Computed values

Calculations on an O atom (bonded to 1 Ga and 3 Zn; 2.74 Å from the defect) at an O vacancy (charge +2; the missing O was bonded to 1 In, 1 Ga and 1 Zn; nearest metals In at 2.1 Å, Zn at 2.2 Å, Ga at 2.4 Å, Zn at 2.9 Å and Zn at 3.0 Å) in glassy InGaZnO4 with r2SCAN (remark: such values missed their lab check; a learned potential made the glass) yield a quadrupole coupling C_Q of ¹⁷O of -3.19 MHz and a field-gradient asymmetry η of 0.26.

Calculations on an O atom (bonded to 3 In and 1 Zn; 3.18 Å from the defect) at interstitial H (charge -1; as H on metal; nearest metals In at 1.8 Å, In at 2.0 Å, In at 2.8 Å, In at 3.0 Å and In at 3.4 Å) in amorphous oxide with a metal composition of In:Ga:Zn = 3:1:2 with HSE06 on r2SCAN geometries (remark: such values missed their lab check; a learned potential made the glass; usually not the lowest form at this charge; includes a lasting rearrangement of the glass) yield a quadrupole coupling C_Q of ¹⁷O of -3.69 MHz.

Calculations on an O atom (bonded to 2 In, 1 Ga and 1 Zn; 2.95 Å from the defect) at interstitial H (charge -1; as H on metal; nearest metals In at 1.8 Å, In at 1.9 Å, Ga at 2.8 Å, In at 3.4 Å and Ga at 3.5 Å) in amorphous oxide with a metal composition of In:Ga:Zn = 2:1:1 with r2SCAN (remark: such values missed their lab check; a learned potential made the glass; usually not the lowest form at this charge) yield a quadrupole coupling C_Q of ¹⁷O of -2.03 MHz and a field-gradient asymmetry η of 0.57.

With LAK on r2SCAN geometries, we obtain for an O atom (bonded to 3 In and 1 Zn at 1.95 to 2.23 Å) (the higher in coupling of 2 such) in amorphous oxide with a metal composition of In:Ga:Zn = 10:1:1 (defect-free quenched configuration #2) (remark: such values missed their lab check; a learned potential made the glass) a quadrupole coupling C_Q of ¹⁷O of -0.56 MHz.

With r2SCAN, we obtain for an O atom (bonded to 1 Ga and 2 Zn; 2.82 Å from the defect) at interstitial H (charge -1; as a hydroxyl; nearest metals Zn at 2.4 Å, Zn at 2.5 Å, In at 2.7 Å, Zn at 2.8 Å and Zn at 3.3 Å) in amorphous oxide with a metal composition of In:Ga:Zn = 1:1:2 (remark: such values missed their lab check; a learned potential made the glass; metals trap two of the electrons, and in HSE06 such forms are almost never as stable as charge +1; includes a lasting rearrangement of the glass) a quadrupole coupling C_Q of ¹⁷O of 3.95 MHz and a field-gradient asymmetry η of 0.36.

With LAK on r2SCAN geometries, we obtain for an O atom (bonded to 3 In and 1 Ga; 2.64 Å from the defect) at an O vacancy holding two H (charge +2; as one H on metal and a hydroxyl; the missing O was bonded to 4 In; nearest metals In at 2.1 Å, In at 2.2 Å, In at 2.3 Å, In at 2.6 Å and In at 3.6 Å) in non-crystalline In-Ga oxide of metal composition In:Ga = 2:1 (remark: such values missed their lab check; a learned potential made the glass) a quadrupole coupling C_Q of ¹⁷O of 1.76 MHz.

Calculations on an O atom (bonded to 1 In and 3 Zn; 2.70 Å from the defect) at interstitial H (charge -1; as a hydroxyl; nearest metals Zn at 2.5 Å, In at 2.5 Å, Zn at 2.6 Å, Zn at 2.6 Å and In at 2.7 Å) in amorphous In-Ga-Zn oxide (In:Ga:Zn = 1:1:4) with HSE06 on r2SCAN geometries (remark: such values missed their lab check; a learned potential made the glass; it may ionize in a larger cell; metals trap two of the electrons, and in HSE06 such forms are almost never as stable as charge +1; includes a lasting rearrangement of the glass) yield a quadrupole coupling C_Q of ¹⁷O of -1.91 MHz.